{"compound": "Ir self-diffusion along the coincidence interface of Ir(111) with Si-terminated 3C-SiC(111)", "system": "4:3 lattice match, 30° rotation, strains of 1.9% and 1.9% in SiC", "method": "RPBE", "remark": "the same calculation in r2SCAN missed its lab check; an idealized interface", "Ir monovacancy formation energy [eV]": 1.20, "self-interstitial formation energy in Ir [eV]": 3.27}
{"compound": "Ir self-diffusion along the coincidence interface of Ir(111) with Al-terminated α-Al2O3(0001)", "system": "matched at 3:1 surface cells, rotated by 30°, Al2O3 strained by -1.1% and -1.1%", "method": "GGA-PBEsol", "remark": "the same calculation in r2SCAN missed its lab check; an idealized interface; the cell's two interfaces act on each other across the thin layer", "Ir monovacancy formation energy [eV]": 1.20, "self-interstitial formation energy in Ir [eV]": 3.15}
{"compound": "Ir bulk self-diffusion", "method": "RPBE", "remark": "the same calculation in r2SCAN missed its lab check", "Ir monovacancy formation energy [eV]": 1.58, "self-interstitial formation energy in Ir [eV]": 8.62}